DFT results

Ge₅Si₇ (space group P4̄m2, No. 115), Al_Si (site 1 of 4), substituted fraction x = 1/28
functional: r2SCAN+rVV10
substitutional energy: 0.47 eV

MoSi₅C₆ (space group P3m1, No. 156), Ga_Si (site 4 of 5), substituted fraction x = 1/20
functional: PET-MAD-S 1.6 (machine-learned potential)
substitutional energy: 1.77 eV

MgCd2HgTe4 (space group I-42m), Ga substituting for Hg, 1 in 4
functional: DFT-LDA
remark: doubtful: it includes the strain energy of another functional's geometry
substitutional energy: 0.35 eV

Ta5Al3 (space group Cmmm), In substituting for Al (next to 4 Al and 8 Ta), 1 in 12
functional: PET-OMat-S (machine-learned potential)
substitutional energy: 1.00 eV

Sc₂S₃ (discandium trisulfide) (space group Fddd, No. 70), Se_S (site 2 of 2), substituted fraction x = 1/24
functional: HSE06 hybrid DFT
remark: doubtful: it includes the strain energy of another functional's geometry
substitutional energy: 0.35 eV

AgNCO (space group P2₁/m, No. 11), Se_C, substituted fraction x = 1/8
functional: DFT-LDA
remark: doubtful: it includes the strain energy of another functional's geometry
substitutional energy: 2.59 eV

CaPt₅Sb (space group P1̄, No. 2), Sn_Sb, substituted fraction x = 1/6
functional: r2SCAN meta-GGA
remark: doubtful: it includes the strain energy of another functional's geometry
substitutional energy: -0.02 eV

V12AuSi3 (space group Pmmm), Mn substituting for V (site 4 of 5), 1 in 24
functional: r2SCAN meta-GGA
substitutional energy: 0.34 eV

W₂Mo₇Pt₃ (space group Pm, No. 6), Ti_Mo (site 3 of 4), substituted fraction x = 1/14
functional: PET-MAD-S 1.6 (machine-learned potential)
substitutional energy: -1.24 eV

La₃Pd₄Ge₄ (space group C2/m, No. 12), As_Ge (5-fold site), substituted fraction x = 1/12
functional: r2SCAN meta-GGA
substitutional energy: -0.49 eV

Zr₃Ir₄ (space group R3̄, No. 148), Pt_Ir (14-fold site), substituted fraction x = 1/16
functional: HSE06 hybrid DFT
remark: doubtful: it includes the strain energy of another functional's geometry
substitutional energy: -0.67 eV

KBO₂ (potassium metaborate) (space group R3̄c, No. 167), Si_B, substituted fraction x = 1/12
functional: HSE06 hybrid DFT
substitutional energy: 3.15 eV

Ba₂LaRuO₆ (space group R3̄, No. 148), Ge_Ru, substituted fraction x = 1/4
functional: DFT (PBEsol)
remark: not the ground state
substitutional energy: -1.53 eV

SrRu₂P₂ (space group I4/mmm, No. 139), Pd_Ru, substituted fraction x = 1/10
functional: HSE06 hybrid DFT
substitutional energy: 0.49 eV

face-centered cubic gold, Y_Au, substituted fraction x = 1/27
functional: HSE06 hybrid DFT
remark: doubtful
substitutional energy: -2.34 eV

ScRu2Ga2 (space group P4/mbm), Ge substituting for Ga, 1 in 12
functional: DFT (PBEsol)
substitutional energy: -0.02 eV